Task: estimate the DFT-HSE06 result for a bismuth substitutional on sulfur (4-fold site) in Li5PS4Cl2 in Amm2, No. 38 (x_Bi = 6.25%) (remark: doubtful).
Answer: calculated energy gap between occupied and unoccupied states 1.134 eV and total magnetic moment per cell 1 μ_B

Q: What does DFT-r2SCAN give for the Ti2ScKO6 (001) surface in C2/c, No. 15 (film thickness 11.7 Å)?
A: The CBM depth below vacuum is 2.27 eV.

Q: What does r²SCAN+SOC give for a neutral copper vacancy (site 1 of 3) in Cu5Au in Cmmm, No. 65 (36-atom host supercell)?
A: The average DOS within approximately ±0.4 eV of the Fermi level is 0.290 states/eV per atom.

Q: What does DFT (LDA) give for a cadmium substitutional on zinc in InZnRbAs2 in C2/m, No. 12 (1 of 6 replaced) (remark: doubtful: it includes the strain energy of another functional's geometry)?
A: The energy of substitution is 0.08 eV.